Relaxed structures from a DFT study of these cases:
- the C-N pair (interstitial C and interstitial N) in Mo (Im-3m); 108-site supercell
- interstitial C in Mo (Im-3m); 108-site supercell
- interstitial N in Mo (Im-3m); 108-site supercell

They can include metastable forms, forms that only their symmetry keeps from distorting, and reference structures, such as a clean host or a free molecule. Many lattices were held, and may come from another functional. Learned potentials proposed many of the starting structures, and made any amorphous part.

A supercell with interstitial C and interstitial N (1 C, 108 Mo and 1 N atoms), relaxed in r2SCAN:
110
Lattice="0 -9.4647 -9.4647 9.4647 -9.4647 0 -9.4647 -9.4647 0" pbc="T T T"
Mo -3.154 -22.076 -9.462
Mo 3.151 -22.087 -9.464
Mo -3.154 -12.628 -9.462
Mo 3.151 -12.617 -9.464
Mo -6.312 -18.937 -9.437
Mo -3.154 -18.937 -9.414
Mo 0.004 -18.937 -9.439
Mo -6.312 -15.767 -9.437
Mo -3.154 -15.767 -9.414
Mo 0.004 -15.767 -9.439
Mo 4.734 -17.352 -8.263
Mo 7.882 -17.352 -8.277
Mo -1.582 -23.663 -7.909
Mo 1.57 -23.656 -7.881
Mo -4.737 -20.518 -7.871
Mo -1.571 -20.52 -7.871
Mo 1.588 -20.506 -7.876
Mo 4.733 -20.511 -7.914
Mo -7.898 -17.352 -7.903
Mo 1.585 -17.352 -7.902
Mo -4.737 -14.185 -7.871
Mo -1.571 -14.184 -7.871
Mo 1.588 -14.198 -7.876
Mo 4.733 -14.193 -7.914
Mo -1.582 -11.041 -7.909
Mo 1.57 -11.048 -7.881
Mo -4.743 -17.352 -7.846
Mo -1.567 -17.352 -7.849
Mo -0.002 -22.103 -6.31
Mo 3.158 -22.067 -6.31
Mo -3.155 -18.942 -6.31
Mo 0.029 -18.935 -6.31
Mo 3.222 -18.895 -6.31
Mo 6.318 -18.881 -6.31
N 4.76 -17.352 -6.31
C 7.868 -17.352 -6.31
Mo -6.34 -15.769 -6.31
Mo -3.155 -15.762 -6.31
Mo 0.029 -15.769 -6.31
Mo 3.222 -15.809 -6.31
Mo 6.318 -15.823 -6.31
Mo 9.397 -15.813 -6.31
Mo 6.31 -12.655 -6.31
Mo -3.154 -12.584 -6.31
Mo -0.002 -12.601 -6.31
Mo 3.158 -12.637 -6.31
Mo 3.125 -9.47 -6.31
Mo -0.067 -9.427 -6.31
Mo -4.743 -17.352 -4.773
Mo -1.567 -17.352 -4.771
Mo -1.571 -20.52 -4.748
Mo 1.588 -20.506 -4.744
Mo 1.585 -17.352 -4.717
Mo -7.895 -14.191 -4.739
Mo -4.737 -14.185 -4.748
Mo -1.571 -14.184 -4.748
Mo 1.588 -14.198 -4.744
Mo 4.733 -14.193 -4.706
Mo 7.882 -14.199 -4.711
Mo 4.728 -11.054 -4.748
Mo -4.731 -11.046 -4.706
Mo -1.582 -11.041 -4.711
Mo 1.57 -11.048 -4.739
Mo 1.567 -7.887 -4.717
Mo 4.734 -17.352 -4.357
Mo -1.583 -7.887 -4.343
Mo -3.154 -18.937 -3.205
Mo 0.004 -18.937 -3.181
Mo -6.312 -15.767 -3.182
Mo -3.154 -15.767 -3.205
Mo 0.004 -15.767 -3.181
Mo -9.461 -12.615 -3.155
Mo -6.313 -12.622 -3.156
Mo -3.154 -12.628 -3.158
Mo 0.003 -12.624 -3.155
Mo 3.151 -12.617 -3.156
Mo 6.311 -12.611 -3.158
Mo 3.152 -9.472 -3.182
Mo 3.133 -15.751 -3.106
Mo -6.332 -9.488 -3.106
Mo -3.163 -9.514 -3.053
Mo 0.028 -9.496 -3.103
Mo -3.163 -6.261 -3.053
Mo 0.028 -6.278 -3.103
Mo -1.572 -17.352 -1.709
Mo 4.727 -7.887 -1.717
Mo 1.577 -17.352 -1.577
Mo -4.741 -14.183 -1.611
Mo -1.57 -14.183 -1.609
Mo 1.577 -14.181 -1.579
Mo -7.888 -11.058 -1.579
Mo 1.577 -11.058 -1.576
Mo 4.724 -11.056 -1.611
Mo 7.895 -11.056 -1.609
Mo 1.577 -7.887 -1.578
Mo 1.577 -4.717 -1.576
Mo 4.724 -14.183 -1.544
Mo -4.741 -11.056 -1.544
Mo -1.57 -11.056 -1.546
Mo -1.57 -4.718 -1.546
Mo -4.737 -7.887 -1.438
Mo -1.572 -7.887 -1.446
Mo -3.163 -15.726 -0.102
Mo 0.028 -15.743 -0.052
Mo -9.437 -9.496 -0.052
Mo 6.302 -9.514 -0.102
Mo 0.003 -12.615 0
Mo 3.133 -9.488 -0.049
Mo 3.133 -6.287 -0.049
Mo 0.003 -3.16 0

A supercell with interstitial C and interstitial N (1 C, 108 Mo and 1 N atoms), relaxed in r2SCAN:
110
Lattice="0 -9.4647 -9.4647 9.4647 -9.4647 0 -9.4647 -9.4647 0" pbc="T T T"
Mo -3.158 -22.104 -9.462
Mo 6.306 -22.065 -9.462
Mo -3.16 -18.94 -9.444
Mo -0.019 -18.936 -9.442
Mo -3.16 -15.764 -9.444
Mo -0.019 -15.768 -9.442
Mo 8.235 -17.352 -8.245
N 6.272 -17.352 -8.105
Mo -1.549 -23.659 -7.915
Mo 1.603 -23.652 -7.887
Mo -4.727 -20.521 -7.883
Mo -1.586 -20.525 -7.88
Mo 1.56 -20.517 -7.881
Mo 4.712 -20.505 -7.891
Mo -7.795 -17.352 -7.899
Mo -4.72 -17.352 -7.876
Mo -1.613 -17.352 -7.852
Mo 1.463 -17.352 -7.876
Mo 4.375 -17.352 -7.866
Mo -4.727 -14.183 -7.883
Mo -1.586 -14.179 -7.88
Mo 1.56 -14.187 -7.881
Mo 4.712 -14.199 -7.891
Mo 1.603 -11.052 -7.887
Mo -1.549 -11.044 -7.915
Mo -0.004 -22.106 -6.308
Mo 3.114 -18.951 -6.28
Mo -3.166 -18.945 -6.302
Mo -0.02 -18.942 -6.305
Mo 6.361 -18.85 -6.335
Mo 6.361 -15.854 -6.335
Mo -6.308 -15.772 -6.305
Mo -3.166 -15.759 -6.302
Mo -0.02 -15.762 -6.305
Mo 3.114 -15.753 -6.28
Mo 6.312 -12.656 -6.314
Mo -6.308 -12.622 -6.307
Mo -3.152 -12.583 -6.314
Mo -0.004 -12.598 -6.308
Mo 3.157 -12.618 -6.307
Mo 3.156 -9.467 -6.305
Mo 0.005 -9.447 -6.295
C -1.483 -7.887 -6.27
Mo 0.005 -6.327 -6.295
Mo -1.582 -20.523 -4.74
Mo 1.576 -20.521 -4.732
Mo -4.736 -17.352 -4.733
Mo -1.588 -17.352 -4.749
Mo 1.561 -17.352 -4.736
Mo 4.715 -17.352 -4.709
Mo -7.882 -14.194 -4.729
Mo -4.729 -14.188 -4.738
Mo -1.582 -14.181 -4.74
Mo 1.576 -14.183 -4.732
Mo 4.745 -14.206 -4.746
Mo 7.886 -14.204 -4.716
Mo 4.736 -11.052 -4.738
Mo -4.72 -11.033 -4.746
Mo -1.579 -11.035 -4.716
Mo 1.583 -11.046 -4.729
Mo 1.597 -7.887 -4.698
Mo -1.57 -7.887 -4.34
Mo 0.004 -22.081 -3.158
Mo 0.001 -18.94 -3.183
Mo -6.307 -15.767 -3.158
Mo -3.159 -15.771 -3.162
Mo 0.001 -15.764 -3.183
Mo 3.152 -15.769 -3.153
Mo -6.312 -12.618 -3.155
Mo -3.158 -12.623 -3.159
Mo 0.004 -12.623 -3.158
Mo 3.153 -12.621 -3.155
Mo 6.306 -12.616 -3.159
Mo -6.313 -9.47 -3.153
Mo 3.157 -9.472 -3.158
Mo 6.306 -9.468 -3.162
Mo 6.277 -15.748 -3.11
Mo -3.187 -9.491 -3.11
Mo 0.025 -9.497 -3.098
Mo 0.025 -6.277 -3.098
Mo -1.558 -17.352 -1.681
Mo 1.611 -17.352 -1.612
Mo -4.735 -14.194 -1.587
Mo -1.581 -14.186 -1.607
Mo 1.603 -14.173 -1.604
Mo 4.731 -14.182 -1.576
Mo -7.862 -11.066 -1.604
Mo -4.734 -11.057 -1.576
Mo -1.583 -11.054 -1.561
Mo 1.58 -11.056 -1.577
Mo 7.883 -11.053 -1.607
Mo 4.73 -11.045 -1.587
Mo -4.73 -7.887 -1.56
Mo 1.561 -7.887 -1.556
Mo 4.695 -7.887 -1.611
Mo -1.583 -4.72 -1.561
Mo 1.58 -4.718 -1.577
Mo -1.587 -7.887 -1.459
Mo 0.086 -15.703 -0.089
Mo -9.379 -9.536 -0.089
Mo -6.308 -12.618 -0.003
Mo 0.002 -12.607 -0.002
Mo 3.156 -12.621 -0.003
Mo -6.284 -9.475 0
Mo 3.111 -9.486 -0.011
Mo 6.293 -9.458 -0.025
Mo -6.284 -6.3 0
Mo 3.111 -6.288 -0.011
Mo 6.293 -6.317 -0.025
Mo 0.002 -3.168 -0.002

A supercell with interstitial C and interstitial N (1 C, 108 Mo and 1 N atoms), relaxed in r2SCAN:
110
Lattice="0 -9.4647 -9.4647 9.4647 -9.4647 0 -9.4647 -9.4647 0" pbc="T T T"
Mo 0 -22.086 -9.458
Mo 3.151 -22.08 -9.46
Mo -6.315 -18.938 -9.455
Mo 3.157 -18.93 -9.458
Mo -6.315 -15.771 -9.454
Mo -3.159 -12.615 -9.454
Mo 0.009 -12.614 -9.455
Mo 3.157 -12.621 -9.46
Mo -3.16 -18.942 -9.431
Mo 0.011 -18.94 -9.433
Mo -3.159 -15.771 -9.409
Mo 0.013 -15.77 -9.431
Mo 7.821 -17.286 -8.256
Mo -1.615 -23.685 -7.91
Mo 1.557 -23.665 -7.888
Mo -4.734 -20.529 -7.882
Mo -1.577 -20.532 -7.877
Mo 1.582 -20.512 -7.882
Mo 4.736 -20.487 -7.888
Mo -4.75 -17.358 -7.878
Mo -1.572 -17.357 -7.858
Mo 1.602 -17.352 -7.877
Mo -7.903 -17.348 -7.913
Mo 4.756 -17.314 -7.91
N 6.26 -15.724 -7.908
Mo -4.745 -14.185 -7.883
Mo -1.571 -14.179 -7.878
Mo 1.6 -14.195 -7.882
Mo 4.768 -14.233 -7.885
Mo -1.581 -11.027 -7.913
Mo 1.577 -11.042 -7.891
Mo -0.007 -22.109 -6.313
Mo 3.149 -22.078 -6.315
Mo -3.163 -18.947 -6.319
Mo 0.014 -18.943 -6.314
Mo 3.18 -18.923 -6.313
Mo -6.338 -15.774 -6.32
Mo -3.162 -15.768 -6.34
Mo 0.017 -15.767 -6.319
Mo 3.168 -15.778 -6.282
Mo -3.156 -12.592 -6.32
Mo 0.002 -12.595 -6.315
Mo 3.157 -12.622 -6.309
Mo 6.314 -12.632 -6.282
Mo 3.13 -9.467 -6.315
Mo -3.115 -9.433 -6.285
Mo -0.038 -9.426 -6.313
C -1.547 -7.918 -6.292
Mo -0.032 -6.35 -6.285
Mo 6.386 -15.85 -5.957
Mo -4.747 -17.357 -4.766
Mo -1.574 -17.356 -4.787
Mo -4.742 -14.187 -4.765
Mo -1.572 -14.183 -4.766
Mo -1.573 -20.513 -4.743
Mo 1.58 -20.509 -4.736
Mo 1.584 -17.356 -4.743
Mo 4.715 -17.375 -4.661
Mo -7.886 -14.193 -4.735
Mo 1.582 -14.189 -4.742
Mo 4.728 -14.192 -4.701
Mo 7.91 -14.18 -4.661
Mo -4.737 -11.043 -4.735
Mo -1.574 -11.042 -4.705
Mo 1.578 -11.043 -4.732
Mo 4.725 -11.047 -4.742
Mo 1.577 -7.891 -4.705
Mo -1.564 -7.901 -4.32
Mo -3.155 -15.774 -3.297
Mo -3.159 -18.94 -3.201
Mo 0.011 -18.94 -3.186
Mo -6.312 -15.77 -3.183
Mo 0.011 -15.77 -3.201
Mo -6.319 -12.61 -3.164
Mo -3.159 -12.617 -3.183
Mo 0.013 -12.615 -3.167
Mo 3.151 -9.478 -3.167
Mo 3.148 -15.771 -3.134
Mo -9.455 -12.608 -3.146
Mo 3.154 -12.619 -3.149
Mo 6.307 -12.613 -3.134
Mo -6.321 -9.474 -3.146
Mo -3.186 -9.497 -3.079
Mo 0.04 -9.505 -3.091
Mo 0.032 -6.279 -3.079
Mo -3.182 -6.283 -2.992
Mo -1.556 -17.373 -1.736
Mo 1.583 -17.355 -1.6
Mo -4.765 -14.164 -1.637
Mo -1.553 -14.172 -1.65
Mo 1.588 -14.188 -1.589
Mo 1.586 -11.051 -1.569
Mo 4.724 -11.052 -1.589
Mo -7.885 -11.044 -1.588
Mo -4.746 -11.048 -1.564
Mo 7.891 -11.048 -1.6
Mo 4.707 -7.912 -1.65
Mo 1.583 -4.719 -1.564
Mo 4.722 -14.187 -1.547
Mo -1.573 -11.046 -1.55
Mo -4.744 -7.892 -1.532
Mo 1.582 -7.892 -1.55
Mo -1.572 -4.721 -1.532
Mo -1.577 -7.888 -1.439
Mo -3.17 -15.76 -0.399
Mo 0.025 -15.748 -0.074
Mo 6.283 -9.489 -0.074
Mo 0.008 -18.937 -0.033
Mo -3.158 -12.615 -0.027
Mo 3.151 -6.307 -0.027

A supercell with interstitial C and interstitial N (1 C, 108 Mo and 1 N atoms), relaxed in r2SCAN:
110
Lattice="0 -9.4647 -9.4647 9.4647 -9.4647 0 -9.4647 -9.4647 0" pbc="T T T"
Mo 0.009 -22.06 -9.461
Mo -3.16 -21.963 -9.459
Mo -6.315 -18.922 -9.463
Mo -6.315 -15.781 -9.463
Mo -3.16 -12.741 -9.459
Mo 0.009 -12.643 -9.461
Mo -3.158 -18.902 -9.438
Mo 0.014 -18.924 -9.441
Mo -3.158 -15.802 -9.438
Mo 0.014 -15.78 -9.441
Mo 7.832 -17.352 -8.29
Mo 4.756 -17.352 -7.952
Mo 1.579 -23.661 -7.886
Mo -1.56 -23.605 -7.888
Mo 4.715 -20.556 -7.867
Mo -4.742 -20.486 -7.877
Mo -1.572 -20.488 -7.871
Mo 1.582 -20.508 -7.878
Mo -7.902 -17.352 -7.919
Mo -4.748 -17.352 -7.872
Mo -1.567 -17.352 -7.851
Mo 1.606 -17.352 -7.882
Mo -4.742 -14.218 -7.877
Mo -1.572 -14.216 -7.871
Mo 1.582 -14.195 -7.878
Mo 4.715 -14.148 -7.867
Mo -1.56 -11.099 -7.888
Mo 1.579 -11.043 -7.886
C 7.905 -17.352 -6.35
Mo 0.007 -22.093 -6.3
Mo -3.163 -18.927 -6.3
Mo 0.014 -18.93 -6.304
Mo 3.181 -18.92 -6.316
Mo -6.336 -15.782 -6.306
Mo -3.163 -15.776 -6.3
Mo 0.014 -15.774 -6.304
Mo 3.181 -15.784 -6.316
Mo 6.35 -15.794 -6.308
Mo 9.43 -15.812 -6.315
Mo -6.315 -12.626 -6.302
Mo -3.151 -12.621 -6.302
Mo 0.007 -12.611 -6.3
Mo 3.149 -12.613 -6.302
Mo 6.313 -12.618 -6.302
Mo 3.128 -9.458 -6.306
Mo -3.114 -9.445 -6.308
Mo -0.035 -9.427 -6.315
Mo -1.573 -20.513 -4.742
Mo 1.582 -20.512 -4.74
Mo -4.742 -17.352 -4.728
Mo -1.58 -17.352 -4.745
Mo 1.587 -17.352 -4.741
Mo 4.741 -17.352 -4.729
Mo -7.888 -14.192 -4.733
Mo -4.741 -14.192 -4.743
Mo -1.573 -14.191 -4.742
Mo 1.582 -14.192 -4.74
Mo 4.731 -14.201 -4.732
Mo 7.892 -14.197 -4.705
Mo -4.734 -11.038 -4.732
Mo -1.572 -11.042 -4.705
Mo 1.577 -11.047 -4.733
Mo 4.724 -11.047 -4.743
Mo 1.578 -7.887 -4.71
Mo -1.577 -7.887 -4.386
Mo -0.002 -18.93 -3.173
Mo 3.146 -18.926 -3.162
Mo -6.307 -15.773 -3.159
Mo -0.002 -15.774 -3.173
Mo 3.146 -15.778 -3.162
Mo -3.163 -15.74 -3.185
Mo -9.453 -12.622 -3.163
Mo -6.317 -12.607 -3.164
Mo -3.158 -12.598 -3.162
Mo 0.012 -12.617 -3.163
Mo 3.148 -12.632 -3.164
Mo 6.306 -12.642 -3.162
Mo 3.158 -9.467 -3.159
Mo 6.302 -9.499 -3.185
Mo -3.182 -9.48 -3.107
Mo 0.033 -9.486 -3.109
Mo -3.182 -6.295 -3.107
Mo 0.033 -6.288 -3.109
Mo -1.611 -17.352 -1.676
Mo 1.568 -17.352 -1.597
Mo 1.585 -14.193 -1.591
Mo 4.721 -14.216 -1.573
Mo -4.76 -14.138 -1.611
Mo -1.558 -14.143 -1.614
Mo 1.583 -11.051 -1.573
Mo 4.705 -11.101 -1.611
Mo 7.907 -11.096 -1.614
Mo -7.879 -11.046 -1.591
Mo -4.744 -11.023 -1.573
Mo -1.573 -11.023 -1.557
Mo -4.745 -7.887 -1.562
Mo 1.596 -7.887 -1.554
Mo 4.735 -7.887 -1.591
Mo -1.573 -4.751 -1.557
Mo 1.583 -4.724 -1.573
Mo -1.57 -7.887 -1.474
N 6.25 -7.887 -0.154
Mo 0.026 -15.73 -0.041
Mo -3.172 -15.403 -0.023
Mo -6.317 -12.594 -0.001
Mo 3.147 -12.645 -0.001
Mo 6.293 -9.836 -0.023
Mo -9.439 -9.51 -0.041
Mo 3.151 -9.498 -0.003
Mo 3.151 -6.276 -0.003
